Crystal, Space group, System, Theory, Remark, Result
Ga2AlSbAs2, C2, -, PBEsol, -, computed band gap 0.5 eV
SnCN2H5Br3, Amm2, -, PET-MAD-S 1.6 (machine-learned potential), doubtful: it relaxed to a cell whose proportions differ from the given one's by over 8%, mean atomic volume 18 Å^3/atom
HfPtGe2 (hafnium platinum germanide), Pmn2_1, "(100) surface, 5.7 Å thin film", PBE, -, E_vac − EF 4.3 eV
Pb2MoWO8 (lead molybdenum tungsten oxide), I-4, "Va_Pb^0 (site 2 of 2), 24-atom supercell", HSE06@PBE, -, computed width of the largest electronic gap close to EF 2.080 eV; computed highest occupied to lowest unoccupied eigenvalue gap 1.703 eV